{"compound": "Nb5Mo4Co", "space_group": "P4/mmm", "method": "SevenNet-l3i5 (machine-learned potential)", "formation energy [eV per atom]": -0.1}
{"compound": "Hg2Sn2Se3Te", "space_group": "Amm2", "method": "r2SCAN+SOC", "remark": "doubtful: it includes the strain energy of another functional's geometry", "formation energy [eV per atom]": -0.2}